First-principles data

NbAlB4 (space group P6/mmm); DFT (r2SCAN); elastic constant C11 658 GPa; elastic constant C12 102 GPa; elastic constant C13 43.6 GPa; elastic constant C33 462 GPa; elastic constant C44 108 GPa
CeB2O4Cl (space group P-1); r²SCAN+U; elastic constant C24 -13.4 GPa; elastic constant C25 -1.8 GPa; elastic constant C26 -3.6 GPa; elastic constant C34 3.5 GPa; elastic constant C35 -0.3 GPa; elastic constant C36 10.9 GPa
Y3IrAl3SnSi (space group P-6, No. 174); DFT (r2SCAN); elastic constant C11 161 GPa; elastic constant C12 49.9 GPa; elastic constant C13 64.8 GPa; elastic constant C33 201 GPa; elastic constant C44 94.9 GPa
NaLi2BP2O8 (space group P-1); DFT (r2SCAN); elastic constant C45 -2.4 GPa; elastic constant C46 -3.2 GPa; elastic constant C56 0.6 GPa
Ga4Bi3As (space group P-43m, No. 215); r²SCAN+rVV10; elastic constant C11 76.0 GPa; elastic constant C12 37.1 GPa; elastic constant C44 35.4 GPa
β-Li3TiF6; r²SCAN+U; elastic constant C46 2.4 GPa
AgAl5Te8 (space group P-42m, No. 111); r²SCAN+rVV10; elastic constant C11 54.5 GPa; elastic constant C12 34.6 GPa; elastic constant C13 23.7 GPa; elastic constant C33 45.6 GPa; elastic constant C44 19.8 GPa; elastic constant C66 32.5 GPa
ScNi4Si (space group Cmmm); DFT (r2SCAN); elastic constant C11 279 GPa; elastic constant C12 121 GPa; elastic constant C13 117 GPa; elastic constant C22 311 GPa; elastic constant C23 119 GPa; elastic constant C33 357 GPa
In2(SO4)3·5H2O (space group P-1, No. 2); r²SCAN+rVV10; elastic constant C24 3.0 GPa; elastic constant C25 5.8 GPa; elastic constant C26 4.7 GPa; elastic constant C34 2.8 GPa; elastic constant C35 2.5 GPa; elastic constant C36 -2.1 GPa
MgAlO(PO4) (space group P2_1/c, No. 14); DFT (r2SCAN); elastic constant C44 51.2 GPa; elastic constant C55 33.6 GPa; elastic constant C66 53.4 GPa; elastic constant C15 2.0 GPa; elastic constant C25 -7.7 GPa; elastic constant C35 12.8 GPa
Mg2GaSbO6 (space group R3, No. 146); DFT (r2SCAN); elastic constant C15 11.9 GPa
NiSbTe (space group Pmn2_1, No. 31); DFT (r2SCAN); elastic constant C44 49.6 GPa; elastic constant C55 35.0 GPa; elastic constant C66 35.7 GPa
1:2 ordered perovskite Ba3CoNb2O9; r²SCAN+U; elastic constant C11 260 GPa; elastic constant C12 94.3 GPa; elastic constant C13 84.5 GPa; elastic constant C33 279 GPa; elastic constant C44 67.3 GPa; elastic constant C14 14.1 GPa
BaMgAlSn2 (space group I-4m2, No. 119); DFT (r2SCAN); elastic constant C11 71.1 GPa; elastic constant C12 26.6 GPa; elastic constant C13 33.5 GPa; elastic constant C33 52.2 GPa; elastic constant C44 16.4 GPa; elastic constant C66 24.3 GPa
ErFeO3 orthoferrite; r²SCAN+U; elastic constant C11 355 GPa; elastic constant C12 152 GPa; elastic constant C13 149 GPa; elastic constant C22 279 GPa; elastic constant C23 128 GPa; elastic constant C33 316 GPa
La4RuZn2 (space group C2/m, No. 12); DFT (r2SCAN); elastic constant C46 -4.1 GPa